DFT results

Substitutional S on the N site adjacent to the H interstitial in c-boron nitride (charge +1, spin 1/2, about Cs symmetry, nucleus: B with 1 H at 1.34 Å, 2 N at 1.46 Å and 1 S at 1.72 Å, with the most spin) was studied in DD-PBE0 on HSE06 geometries (remark: this charge is never the stable one), where its isotropic component of the boron-11 hyperfine interaction equals 51.7 MHz, its ¹¹B anisotropic hyperfine constant b (A∥ = a + 2b) equals 44.2 MHz, its boron-11 quadrupole coupling constant (QCC) equals 1.09 MHz and its local spin population from Voronoi analysis equals 0.387 electrons.